Calculated properties

HSE06 predicts that Al2GeO5 [P-1] has a theoretical VBM–CBM gap of 6.03 eV.
HSE06 predicts that La3YSi4O14 [P1] has a theoretical VBM–CBM gap of 6.79 eV.
HSE06 gives Ce(CO3)(OH)2 [P21] a theoretical VBM–CBM gap of 2.50 eV.
HSE06 gives BaPt4P6 [C2/c] a theoretical VBM–CBM gap of 0.99 eV.
r2SCAN gives LiBa2ScSi2 [P-4m2] a theoretical VBM–CBM gap of 0.08 eV.
HSE06 predicts that Gd₁₆CoSi₇O₄₀ [P1] has a theoretical VBM–CBM gap of 3.02 eV.
HSE06 predicts that Ba₂La₃Ti₃NbO₁₅ [P3c1] has a theoretical VBM–CBM gap of 4.51 eV.
r2SCAN gives Cu2InAlSeS3 [P1] a theoretical VBM–CBM gap of 1.03 eV.
an optimally tuned hybrid with spin-orbit coupling predicts that BaSc₂Te₄ [Pnma] has a theoretical VBM–CBM gap of 1.20 eV.
HSE06 predicts that CsKPtTe3 [P-1] has a theoretical VBM–CBM gap of 1.38 eV.
HSE06 predicts that GdBiV5O14(AsO4) [C2] has a theoretical VBM–CBM gap of 3.96 eV.
vdW-DF3-opt2 predicts that Ba2ZrS4 [I4/mmm] has a theoretical VBM–CBM gap of 0.56 eV.
r2SCAN+rVV10 gives BaSrBe₄N₄ [I4/mcm] a theoretical VBM–CBM gap of 1.42 eV.
HSE06 gives Cs₂NdScTe₄ [Pmma] (remark: 4f levels left out) a theoretical VBM–CBM gap of 1.75 eV.
HSE06 predicts that AlF3 [P21/m] has a theoretical VBM–CBM gap of 10.21 eV. As measured, AlF3 (R-3c) has a band gap of 11.0 eV (approximate value).
r2SCAN gives GdGa15As16 [I-43m] a theoretical VBM–CBM gap of 0.93 eV.
HSE06 gives La2ScAlO6 [P21/c] a theoretical VBM–CBM gap of 5.91 eV.
HSE06 gives V₂O₅ [I4/m] a theoretical VBM–CBM gap of 3.24 eV. Experimentally, V2O5 (Pmmn) has a band gap of 2.1 eV.
HSE06 predicts that Ce₃Ge₂Si [Cmcm] has a theoretical VBM–CBM gap of 0.00 eV.
HSE06 predicts that orthorhombic PbZrO₃ has a theoretical VBM–CBM gap of 3.86 eV.
r2SCAN+rVV10 predicts that K₂Sr₃O₄ [R3̄m] has a theoretical VBM–CBM gap of 2.05 eV.
GW (G0W0@r2SCAN) predicts that Na₃As [P6₃cm] (start: r²SCAN) has a theoretical VBM–CBM gap of 1.18 eV.
HSE06 predicts that Al₃RuO₆ [R3̄c] has a theoretical VBM–CBM gap of 2.37 eV.
HSE06 predicts that Sr3MnGe2O9 [P-3m1] has a theoretical VBM–CBM gap of 2.06 eV.